Simulation summary

compound; symmetry; system; method; result
ClFO; Cc; -; r²SCAN+rVV10; volume per atom 16.7 Å³ per atom
Cl4Na2Zn; I-42m; -; DFT (r2SCAN); magnetization M 0.00 μB/atom
V2TcSi; Ama2; -; DFT (r2SCAN); formation energy -0.66 eV atom⁻¹
Cl3O2P; P21; -; DFT (r2SCAN); volume per atom 26.2 Å³ per atom
LiMgOs2O8; Cmmm; -; DFT (r2SCAN); formation energy -1.53 eV atom⁻¹
K6Mn6Ni5O23; P1; -; r²SCAN+U; formation energy -1.61 eV atom⁻¹
Cl4Li2Zn; I-4; -; r²SCANh; "calculated Eg (direct) 6.25 eV; D_calc 2.30 g/cc; energy relative to competing phases 8 meV/atom"
BiO2Rb; C2/c; -; DFT (r2SCAN); calculated Eg 2.43 eV
Nb2PuSb2Si2; I4/mmm; -; DFT-PBE; "largest site-resolved magnetic moment 5.36 μ_B; volume magnetization μ0M 0.48 T; modulus of the electron spin polarization P(EF) 43 %; ferromagnetic stabilization energy relative to the lowest competing magnetic order 1 meV per magnetic atom"
Ca2C6S; R-3m; -; r²SCAN+rVV10; volume per atom 13.3 Å³ per atom
HgSn2Y; P4/mmm; -; DFT (r2SCAN); volume per atom 24.8 Å³ per atom
InMn2Rh; I4/mmm; -; DFT (r2SCAN); volume per atom 15.9 Å³ per atom
Ca2CdSb2; Pnma; -; r²SCAN+rVV10; magnetization M 0.00 μB/atom
Li2O9Te2V; P-1; -; r²SCAN+U; volume per atom 12.0 Å³ per atom
Be4RuSc; P-6m2; nonmagnetic calculation; DFT (r2SCAN); calculated Eg 0.00 eV
CdP8Te; Pc; -; r²SCAN+rVV10; K0 28 GPa